Calculations on substitutional Ta on the Mo site with an adjacent H adatom in freestanding single-layer 2H-MoTe$_{2}$ with HSE06 (remark: a charge is only barely stable) yield a favored charge state with the Fermi energy at the gap centre of 0.00 e, an upper end of the range of stable charges of 0.00 e and a lowest accessible stable charge state q of -1 e.

With rev-vdW-DF2, we obtain for Br on Se's site in free-standing monolayer 2H-MoSe2 a favored charge state with the Fermi energy at the gap centre of 1 e.